Computed values

| Formula | Symmetry | Case | Theory | Remark | Result |
|---|---|---|---|---|---|
| YbCu2 | P63/mmc | Au substituting for Cu (site 2 of 2), 12.5% Au | BEEF-vdW | doubtful: the average over energy may be far from the value at the Fermi level itself, and can even change the other way | electronic density of states near the Fermi level (within about 0.4 eV) 0.475 states/eV per atom |
| tetragonal LaPd<sub>4</sub>Ge<sub>2</sub> | P4<sub>2</sub>/mnm | (001)-oriented surface, 7.9 Å film | DFT (PBEsol) | - | E<sub>surf</sub> 1.58 J m-2 |
| SrCuGe | I41md | (110) surface, 7.6 Å film | HSEsol | - | calculated bandgap 0.00 eV |
| triclinic Y<sub>3</sub>RhSi<sub>3</sub> | P-1 | neutral Y<sub>i</sub> defect, 28-atom cell | DFT (PBEsol) | - | electronic density of states near the Fermi level (within about 0.4 eV) 0.536 states/eV per atom |
| AgCu2PSe4 | I-42m | - | DFT (r2SCAN) | - | a-axis length 5.787 Å; lattice constant c 10.39 Å; mass density 5.555 g/cm^3; avg. NN distance r<sub>NN</sub> 2.347 Å; minimum interatomic distance 2.262 Å |
| trigonal CaGeSeO<sub>6</sub> | P312 | (11-20)-oriented surface, 4.9 Å film | hybrid DFT (HSE06) | - | calculated bandgap 4.59 eV |
| monoclinic ordered In<sub>0.6</sub>Ga<sub>0.4</sub>P<sub>0.8</sub>Sb<sub>0.2</sub> | Cm | (010)-oriented surface, 6.2 Å film | r²SCAN+D3(BJ)-ATM | - | VBM depth below vacuum 5.36 eV |
| BaO | - | (10-10)-cut slab, about 8 Å thick, with Ca for the outermost Ba | DFT (PBEsol) | - | VBM depth below vacuum 3.68 eV |
| hexagonal Nb<sub>3</sub>S<sub>4</sub> | P6<sub>3</sub>/m | - | BEEF-vdW | - | electronic density of states near the Fermi level (within about 0.4 eV) 0.452 states/eV per atom |
| tetragonal FeRh<sub>2</sub>Pt | I-4m2 | - | SevenNet-0 (machine-learned potential) | - | volume 14.0 A^3/atom |
| Heusler GdAu<sub>2</sub>In | - | - | DFT (r2SCAN) | - | electronic density of states near the Fermi level (within about 0.4 eV) 0.377 states/eV per atom; spin polarization P close to the Fermi level -11.76 %; largest local magnetic moment (spin contribution) 6.828 Bohr magnetons |
| Hf6CuZn5 | C2/m | neutral Hf vacancy (next to 1 Cu and 7 Zn), 24-atom cell, from the pure elements | SevenNet-0 (machine-learned potential) | - | ΔE<sub>f</sub> 1.58 eV |
| tetragonal MgCuAgI<sub>4</sub> | I-4 | - | hybrid DFT (HSE06) | - | volume 36.3 A^3/atom |
| tetragonal RbMgSb | P4/nmm | (100)-oriented surface, 17.0 Å film | TM | - | VBM depth below vacuum 3.43 eV |
| monoclinic Ag<sub>2</sub>MnF<sub>6</sub> | C2/m | Hg<sub>Ag</sub> defect, 1 in 6 | hybrid DFT (HSE06) | - | calculated HOMO-LUMO gap 2.376 eV; total magnetization of the cell 10 Bohr magnetons; largest local magnetic moment (spin contribution) 3.440 Bohr magnetons |
| monoclinic Ni<sub>2</sub>Cu<sub>4</sub>SnSb<sub>7</sub> | Pm | - | PET-OMat-S (machine-learned potential) | - | volume 20.7 A^3/atom |